| Formula | Symmetry | System | Method | Remark | Density of states N(E) averaged over approximately EF ± 0.4 eV [states/eV per atom] |
|---|---|---|---|---|---|
| Hf5Nb3In4 | Cm | - | OFR2 | doubtful: the average over energy may be far from the value at the Fermi level itself, and can even change the other way | 0.804 |
| SnGe6Si | R3m | neutral Ge vacancy (site 6 of 6), 32-atom cell | PBEsol | - | 0.188 |